Calculated properties

compound, symmetry, theory, result
tetragonal ordered LaCu2Ge1.5Si0.5, P-4m2, DFT (r2SCAN), mean atoms-in-molecules (AIM) basin volume for La 21.2 Å³; mean atoms-in-molecules (AIM) basin volume for Cu 14.8 Å³; mean atoms-in-molecules (AIM) basin volume for Ge 19.6 Å³; mean atoms-in-molecules (AIM) basin volume for Si 18.0 Å³
tetragonal AgH4F5, I4_1/a, DFT (r2SCAN), mean atoms-in-molecules (AIM) basin volume for Ag 19.7 Å³; mean atoms-in-molecules (AIM) basin volume for H 0.9 Å³; mean atoms-in-molecules (AIM) basin volume for F 16.1 Å³
Rb5O2Cl, I4/mcm, r2SCAN+rVV10, mean atoms-in-molecules (AIM) basin volume for Rb 26.7 Å³; mean atoms-in-molecules (AIM) basin volume for O 20.1 Å³; mean atoms-in-molecules (AIM) basin volume for Cl 36.7 Å³
TiV2Ga2, P4/mbm, DFT (r2SCAN), mean atoms-in-molecules (AIM) basin volume for Ti 12.6 Å³; mean atoms-in-molecules (AIM) basin volume for V 13.1 Å³; mean atoms-in-molecules (AIM) basin volume for Ga 18.4 Å³
Cu4CdZnSn2S8, P-42m, DFT (r2SCAN), mean atoms-in-molecules (AIM) basin volume for Cu 14.0 Å³; mean atoms-in-molecules (AIM) basin volume for Cd 19.5 Å³; mean atoms-in-molecules (AIM) basin volume for Zn 13.5 Å³; mean atoms-in-molecules (AIM) basin volume for Sn 18.8 Å³; mean atoms-in-molecules (AIM) basin volume for S 25.2 Å³
tetragonal Ce5Sn3, I4/mcm, DFT (r2SCAN), mean atoms-in-molecules (AIM) basin volume for Ce 26.4 Å³; mean atoms-in-molecules (AIM) basin volume for Sn 39.3 Å³
La3(SeO3)4F, P63mc, DFT (r2SCAN), mean atoms-in-molecules (AIM) basin volume for La 17.6 Å³; mean atoms-in-molecules (AIM) basin volume for Se 18.3 Å³; mean atoms-in-molecules (AIM) basin volume for O 15.8 Å³; mean atoms-in-molecules (AIM) basin volume for F 13.6 Å³
tetragonal Ti2TaRu, P4/mmm, DFT (r2SCAN), mean atoms-in-molecules (AIM) basin volume for Ti 10.3 Å³; mean atoms-in-molecules (AIM) basin volume for Ta 22.4 Å³; mean atoms-in-molecules (AIM) basin volume for Ru 20.7 Å³